First-principles data

Ca2Ni3Zn (space group P63/mmc)
functional: r²SCAN
hyperbolic window width: 0.00 eV
average interband ε₂ between 800 and 2500 nm: 43